Simulation summary

## 180° domain wall on (100) in ferroelectric orthorhombic Pca2_1 HfO$_{2}$ with La substituted for Hf at the wall, tetragonal mode in phase across the wall, in-register polar layers, -1 charge state, defect position (0, 0, 0) in nonpolar parent cell units, one defect every 51 Å² of wall, non-crossing wall motion (O within its cation tetrahedron)
PBEsol on r2SCAN+rVV10 geometries results
remark: not checked against measurements; depends on the cell's width
energy barrier for moving the defect-free domain wall over the same wall area: 0.321 eV